PBEsol+U gives the (010) NaCoF4 surface [Cmmm] (14.2 Å film) a surface energy of 0.23 J m-2.